Computed values

- T-phase (P42/nmc) Hf<sub>0.5</sub>Zr<sub>0.5</sub>O<sub>2</sub> (101) film with 5 layers of metal ions and vacuum on both sides, Miller indices referred to a 3.6 × 3.6 × 5.2 Å cell, alternating Hf and Zr planes, under +3% biaxial strain, clean surfaces: one-shot HSE06 on r²SCAN+rVV10 orbitals and geometries (remark: not checked against measurements) bulk energy difference ΔE (equally strained parent crystal minus unstrained monoclinic P21/c) 162.2 meV per cation
- rhombohedral HfO<sub>2</sub> (111) slab model (space group R3, No. 146, 5 cation layers, no substrate), indexed on a 5.1 × 5.1 × 5.1 Å cell, at +1.5% biaxial strain, bare, faces named by its polarization as cut: PBEsol on r²SCAN+rVV10 geometries (remark: not checked against measurements) bulk energy difference ΔE (equally strained parent crystal minus unstrained monoclinic P21/c) 209.7 meV per cation
- unsupported (100) nanosheet comprising 6 cationic layers of orthorhombic Pca21-ZrO<sub>2</sub>, clean slab at +1.5% equibiaxial strain, polar axis along [001]: one-shot HSE06 on r²SCAN+rVV10 orbitals and geometries (remark: not checked against measurements) bulk energy difference ΔE (equally strained parent crystal minus unstrained monoclinic P21/c) 86.4 meV per cation